First-principles data

Calculations on a C atom (in a molecule with no bond to the surface; bonded to 2 H and 2 C; one of 2 alike) of intact adsorbed BuPO3H2 on α-cristobalite SiO2 (101) with a trimethylsiloxy grafting density of 2.4 nm⁻² and a surface OH density of 2.4 nm⁻² (adsorbed at an areal density of 0.61/nm²) with r²SCAN on r²SCAN+rVV10 geometries (remark: one of several forms of this termination) yield a Bader charge of C (ground state) of 0.03 e, a Bader charge of C (with the core hole, counting its charge) of -1.07 e, an adsorbate's gain of Bader electrons with the core hole (which overstates the charge transfer) of 0.05 and a range of the initial-state C 1s shifts over the like atoms (highest less lowest) of 0.11 eV.

Calculations on a C atom (bonded to 2 H and 2 C; one of 2 alike) of intact adsorbed BuPO3H2 on adsorbate-free Cu(111) (adsorbed at an areal density of 0.67/nm²) with r²SCAN on r²SCAN+rVV10 geometries yield a Bader charge of C (ground state) of 0.04 e, a Bader charge of C (with the core hole, counting its charge) of -1.07 e, an adsorbate's gain of Bader electrons with the core hole (which overstates the charge transfer) of 0.25 and a range of the initial-state C 1s shifts over the like atoms (highest less lowest) of 0.31 eV.

With r²SCAN on r²SCAN+rVV10 geometries, we obtain for a C atom (bonded to 3 H and Hf, and to 3 Ru of the surface) of intact adsorbed HfCp2Me2 on bare Ru(0001) (coverage 0.99 per nm²) (remark: partly dissociated, with a bond stretched by over 18%) a Bader charge of C (ground state) of -0.43 e, a Bader charge of C (with the core hole, counting its charge) of -1.13 e and an adsorbate's gain of Bader electrons with the core hole (which overstates the charge transfer) of 0.82.

Calculations on a C atom (bonded to 3 H and In; C-In 2.19 Å) of intact adsorbed InMe3 on bare, unpassivated (-111) surface of the monoclinic polymorph of ZrO2 (adsorbed at an areal density of 0.75/nm²) with r²SCAN on r²SCAN+rVV10 geometries yield a Bader charge of C (ground state) of -0.40 e, a Bader charge of C (with the core hole, counting its charge) of -1.18 e and an adsorbate's gain of Bader electrons with the core hole (which overstates the charge transfer) of 0.13.